Compound, Symmetry, Theory, Remark, Frequency of the strongest infrared line in HSE06 [cm⁻¹]
CdAlAsS, #160, HSE06, with a line 82% as strong at 413 cm⁻¹, 356
nickel arsenate (Ni₃(AsO₄)₂), #64, HSE06, with a line 89% as strong at 686 cm⁻¹, 805
Mn3WO6, R-3, HSE06, with a line 81% as strong at 317 cm⁻¹, 553
YMg₂Cr₃S₈, #166, HSE06, with a line 94% as strong at 307 cm⁻¹, 369
Sr₂GaSbO₆, #87, HSE06, with a line 88% as strong at 247 cm⁻¹, 661
CuCd2AlS4, Cm, HSE06, with a line 94% as strong at 407 cm⁻¹, 347
LiGeI₃, #36, HSE06+D3, with a line 99% as strong at 141 cm⁻¹, 218
Ba(OH)I, P63mc, HSE06+D3, with a line 85% as strong at 240 cm⁻¹, 619